a-InGaZnO4, O atom (neighbours Zn at 1.90 Å (which has 3 O), In at 2.08 Å (5 O), In at 2.12 Å (6 O); 2.55 Å from the defect) at interstitial H (charge 0; as H on metal; nearest metals Zn at 1.7 Å, Zn at 2.0 Å, Ga at 2.7 Å, Zn at 2.9 Å and In at 3.2 Å) / LAK on r2SCAN geometries (remark: a learned potential made the glass; this form is never the stable one in HSE06) / l = 0 component of the spin population in the atom's PAW augmentation sphere: 0.003 electrons / atomic p spin population (PAW sphere): 0.102 electrons